Crystal	Case	Method	Result
third intermediate in the aqueous cleavage of the Si-O bond of Si(OSiH3)F2-OSiH3 (a cluster model of SiO2) by acid hydrolysis with H3O⁺	6 further explicit waters, etchant at 1 mol/L, associative path; at this point: adduct	B3LYP-D4/C-PCM	distance between the central Si and the leaving O 1.934 Å
third intermediate in the aqueous cleavage of the Si-O bond of Si(OH)2F-OSi(OH)3 (a cluster model of SiO2) by acid hydrolysis with H3O⁺	1 further explicit water, etchant at 1 mol/L, associative path; at this point: adduct	B3LYP-D4/C-PCM	distance between the central Si and the leaving O 1.993 Å
second transition state in the aqueous cleavage of the Si-O bond of SiF3-OZr(OH)3 (a cluster model of a silicate of Zr) by HF2⁻	3 further explicit waters, etchant at 1 mol/L, associative path; at this point: H transfer	B3LYP-D4/C-PCM	distance between the central Si and the leaving O 1.647 Å; magnitude of the imaginary vibrational frequency 105 cm⁻¹
second transition state in the aqueous cleavage of the Si-O bond of SiF-O at a corner of the prism Si6O9, on the edge between its two triangles, whose other corners bear H (a cluster model of SiO2) by water (helped by H3PO4)	3 further explicit waters, etchant at 1 mol/L, associative path; at this point: H transfer	B3LYP-D4/C-PCM	distance between the central Si and the leaving O 1.684 Å; magnitude of the imaginary vibrational frequency 406 cm⁻¹
second transition state for hydrolysis of the Si–O bond in the SiO₂ cluster model SiF₃-OSi(OH)₃ in water	2 further explicit waters, in pure water, associative path; at this point: H transfer	B3LYP-D4/C-PCM	distance between the central Si and the leaving O 1.663 Å; magnitude of the imaginary vibrational frequency 338 cm⁻¹